Calculated properties

- AlGaInSb3 (P3m1), under biaxial strain of +1.5% in the (0001) plane, other dimensions fixed: PBE0 computed band gap 0.00 eV